Formula & Symmetry & Case & Functional & Atomic volume [Å3/atom] \\
\hline
LuIrAl & P-62m & -3.6% biaxial strain in the (0001) plane & PET-OMAD-S (machine-learned potential) & 17.4 \\